Calculated properties

hexagonal MoS2Se2W (P-6m2, hexagonal), under biaxial strain of +1% in the (0001) plane, other dimensions fixed / rev-vdW-DF2 / energy relative to the unstrained cell: 3.039 meV/atom / mean in-plane stress, positive in tension: 2.434 GPa
rhombohedral Bi2Mo3Zr3 (R32, rhombohedral), -3% biaxial strain parallel to (0001) / PET-MAD-S 1.6 (machine-learned potential) / energy relative to the unstrained cell: 31.42 meV/atom / mean in-plane stress, positive in tension: -9.113 GPa
orthorhombic O4SiSn (Cmmm, orthorhombic), uniaxial ε_[100] = +1%, ε⊥ = 0 / DFT (PBE) / energy relative to the unstrained cell: 1.321 meV/atom / uniaxial stress, positive in tension: 4.643 GPa
monoclinic O9Pb3SnTi2 (Cm, monoclinic), strained +1.5% in shear between [001] and [010] / MACE-MPA-0 (machine-learned potential) / energy relative to the unstrained cell: 0.450 meV/atom / shear stress: 0.818 GPa
tetragonal FSbSe2Sr (P4/nmm, tetragonal), -2.4% biaxial strain parallel to (001) / SevenNet-l3i5+D3(BJ) (machine-learned potential) / energy relative to the unstrained cell: 10.58 meV/atom / mean in-plane stress, positive in tension: -3.082 GPa
trigonal Ga2SeTe (P-3m1, trigonal), -3.6% uniaxial deformation along [0001] / PBE+D3(BJ) / energy relative to the unstrained cell: 5.022 meV/atom / uniaxial stress, positive in tension: -1.644 GPa
hexagonal MoS2Te2W (P-6m2, hexagonal), +1.6% biaxial strain parallel to (0001) / r²SCAN+rVV10 / energy relative to the unstrained cell: 6.633 meV/atom / mean in-plane stress, positive in tension: 3.106 GPa
Na2ZnSi2O6 (Fdd2), +2.25% uniaxial strain along [010], other dimensions held / PET-OMat-S+D3(BJ) (machine-learned potential) / energy relative to the unstrained cell: 2.187 meV/atom / uniaxial stress, positive in tension: 2.349 GPa
rhombohedral O6TeZn3 (R3, rhombohedral), -2.4% biaxial strain parallel to (0001) / SevenNet-l3i5 (machine-learned potential) / energy relative to the unstrained cell: 12.69 meV/atom / mean in-plane stress, positive in tension: -7.667 GPa
orthorhombic AuInNiZr2 (Cmmm, orthorhombic), strained +3.6% in shear between [001] and [010] / PET-OMat-S (machine-learned potential) / energy relative to the unstrained cell: 4.737 meV/atom / shear stress: 2.202 GPa
rhombohedral BiIn5Sb4 (R3m, rhombohedral), +1.6% biaxial strain parallel to (0001) / DFT (PBEsol) / energy relative to the unstrained cell: 4.564 meV/atom / mean in-plane stress, positive in tension: 1.265 GPa
monoclinic Al7As4P3 (C2, monoclinic), under biaxial strain of +2% in the (001) plane, other dimensions fixed / SevenNet-l3i5 (machine-learned potential) / energy relative to the unstrained cell: 9.221 meV/atom / mean in-plane stress, positive in tension: 3.166 GPa